Calculated properties

MgTiIrRh [F-43m] by BEEF-vdW (remark: without LO-TO splitting) -> highest-frequency Γ mode without LO–TO splitting 332 cm⁻¹